Calculated properties

| Formula | Space group | Functional | K0 [GPa] |
|---|---|---|---|
| BaCuZn3 | I4mm | PBEsol | 54 |
| TaNb3Pt4 | Fmm2 | PET-OMAD-S (machine-learned potential) | 232 |